cubic Zr6AgIn (space group Pm-3) / vdW-DF-cx / mean density of states in a window of roughly ±0.2 eV centred on EF: 0.914 states/eV per atom
tetragonal Pt5AuIn2 (space group I4/mmm) / WC (remark: doubtful: the average over energy may be far from the value at the Fermi level itself, and can even change the other way) / mean density of states in a window of roughly ±0.2 eV centred on EF: 0.557 states/eV per atom
tetragonal Mn2PtGe (space group P4/mmm), uniaxial strain ε = -2.4% along [100] / r2SCAN / mean density of states in a window of roughly ±0.2 eV centred on EF: 0.504 states/eV per atom / average electron speed at the Fermi level: 5.020 10⁵ m/s / electron spin polarization in an energy window around EF: 13.33 % / largest atomic spin magnetic moment: 3.983 Bohr magnetons / elastic strain energy: 2.499 meV/atom / applied uniaxial stress (σ > 0 for tension): -2.346 GPa
tetragonal VGaRu2 (space group P4/mmm) / HSE06 / mean density of states in a window of roughly ±0.2 eV centred on EF: 0.186 states/eV per atom / average electron speed at the Fermi level: 4.461 10⁵ m/s
rhombohedral CaTaN2 (space group R-3m) / AM05 / mean density of states in a window of roughly ±0.2 eV centred on EF: 0.318 states/eV per atom / average electron speed at the Fermi level: 6.013 10⁵ m/s
orthorhombic tungsten diphosphide, +2% (001) biaxial strain / HISS / mean density of states in a window of roughly ±0.2 eV centred on EF: 0.151 states/eV per atom / elastic strain energy: 16.49 meV/atom / mean in-plane stress σ∥ (positive = tensile): 8.904 GPa
tetragonal Sc4SbS4 (space group I4/m) / SCAN / mean density of states in a window of roughly ±0.2 eV centred on EF: 0.293 states/eV per atom
cubic RuZn6 (space group Fm-3m) / AM05 / mean density of states in a window of roughly ±0.2 eV centred on EF: 0.406 states/eV per atom
L12 Ni3Ge (space group Pm-3m), -1.5% biaxial strain in the (111) plane / LDA (remark: doubtful: the average over energy may be far from the value at the Fermi level itself, and can even change the other way) / mean density of states in a window of roughly ±0.2 eV centred on EF: 0.546 states/eV per atom
orthorhombic NbMoSi (space group Ima2) / AM05 / mean density of states in a window of roughly ±0.2 eV centred on EF: 0.840 states/eV per atom
tetragonal TaMoN (space group P4/nmm) / optPBE-vdW / mean density of states in a window of roughly ±0.2 eV centred on EF: 0.278 states/eV per atom
tetragonal Ni3Sn (space group I4/mmm) / HSE06 / mean density of states in a window of roughly ±0.2 eV centred on EF: 0.359 states/eV per atom / average electron speed at the Fermi level: 7.001 10⁵ m/s
MgRuSn (space group Pmmm), on the lattice of MgRuGa / LDA / mean density of states in a window of roughly ±0.2 eV centred on EF: 0.380 states/eV per atom / average electron speed at the Fermi level: 7.681 10⁵ m/s
rhombohedral FrPtF6 (space group R-3m), +1% (0001) biaxial strain / SCAN / mean density of states in a window of roughly ±0.2 eV centred on EF: 1.672 states/eV per atom
tetragonal Y2HfO3 (space group I4/mmm), lattice fixed to that of Y2HfN3 / rev-vdW-DF2 / mean density of states in a window of roughly ±0.2 eV centred on EF: 0.463 states/eV per atom
hexagonal Pt3Rh (space group P-6m2), lattice fixed to that of Pt3Au / LDA / mean density of states in a window of roughly ±0.2 eV centred on EF: 1.918 states/eV per atom / average electron speed at the Fermi level: 2.933 10⁵ m/s / largest atomic spin magnetic moment: 0.000 Bohr magnetons
tetragonal CuPdAs (space group P4/nmm) / SOGGA11 / mean density of states in a window of roughly ±0.2 eV centred on EF: 0.521 states/eV per atom
Tl4BiSb3 (space group I4/mmm) / vdW-DF-cx / mean density of states in a window of roughly ±0.2 eV centred on EF: 0.542 states/eV per atom
trigonal GeV2C2Sn (space group P3m1), lattice fixed to that of GeSi2C2Sn / TPSS / mean density of states in a window of roughly ±0.2 eV centred on EF: 0.703 states/eV per atom
PtIr3Ge2Si2 (space group Amm2) / PBEsol / mean density of states in a window of roughly ±0.2 eV centred on EF: 0.480 states/eV per atom / Hill-averaged shear modulus GH: 71.50 GPa / VRH-averaged elastic modulus E: 193.5 GPa / νH: 0.353 / longitudinal acoustic velocity (polycrystalline average): 4.721 km s⁻¹ / speed of sound (shear waves, polycrystal): 2.247 km s⁻¹
Hf4AlC2Te (space group P-6m2) / TM / mean density of states in a window of roughly ±0.2 eV centred on EF: 0.203 states/eV per atom
Ag8Al (space group I4/mmm), +3% biaxial strain in the (110) plane / PBEsol / mean density of states in a window of roughly ±0.2 eV centred on EF: 0.281 states/eV per atom / elastic strain energy: 8.121 meV/atom / mean in-plane stress σ∥ (positive = tensile): 1.697 GPa
hexagonal Ti2AlN (space group P6_3/mmc), uniaxial strain ε = -2% along [1-100] / HSE06 / mean density of states in a window of roughly ±0.2 eV centred on EF: 0.347 states/eV per atom / elastic strain energy: 5.446 meV/atom / applied uniaxial stress (σ > 0 for tension): -6.895 GPa
rhombohedral Ba2AgCu (space group R3m), -3% (11-20) biaxial strain / HISS / mean density of states in a window of roughly ±0.2 eV centred on EF: 0.599 states/eV per atom / average electron speed at the Fermi level: 4.375 10⁵ m/s / elastic strain energy: 6.811 meV/atom / mean in-plane stress σ∥ (positive = tensile): -0.953 GPa